When H in place of one Pt atom 1.0 Å below the Si-terminated PtSi(011) surface (axes b < a < c, H sits at the side of the vacancy, whose formation is included) is calculated with RPBE on rescaled rev-vdW-DF2 geometries (remark: the same calculation in rev-vdW-DF2 missed its lab check on pure metals; metastable, as the impurity lies lower away from the site), the E_sub(H_Pt), references ½ H2 gas and solid Pt is 1.99 eV and the solute segregation energy (zero at the corresponding site 4.0 Å deep, negative where this site is more stable) is -0.32 eV.
We ran r2SCAN+rVV10 on rescaled rev-vdW-DF2 geometries on Pd substituting for one Si atom 4.2 Å beneath the Ru/Si-terminated (110) surface of CsCl-type RuSi (remark: the same calculation in rev-vdW-DF2 missed its lab check on pure metals) and found that its energy to replace one silicon atom with palladium using the elemental solids as reservoirs is 2.49 eV.
We ran RPBE on rescaled rev-vdW-DF2 geometries on substitutional Pd at the Ti site 1.3 Å below the Al-terminated γ-TiAl(110) surface (indexing convention: 4 atoms per unit cell) (remark: the same calculation in rev-vdW-DF2 missed its lab check on pure metals) and found that its energy to replace one titanium atom with palladium using the elemental solids as reservoirs is -0.62 eV and its solute segregation energy (zero at the corresponding site 4.2 Å deep, negative where this site is more stable) is -0.20 eV.
When Mg_Ni in NiAl(100) (Al-terminated, site depth 1.4 Å) is calculated with BEEF-vdW on rescaled rev-vdW-DF2 geometries (remark: the same calculation in rev-vdW-DF2 missed its lab check on pure metals; the clean slab may be magnetic), the E_sub (Mg from Mg(s), Ni to FM Ni(s)) is 1.88 eV.